DFT results

polar orthorhombic (Pca21) HfO2 with Tm on 6.25% of the cation sites and compensating vacancies on 1.56% of the O sites, stress-free, one quasi-random Hf30Tm2O63 cell; r2SCAN+rVV10; mean Born effective charge of Tm 3.89 e; mean Born effective charge of Hf 5.17 e; mean Born effective charge of O -2.59 e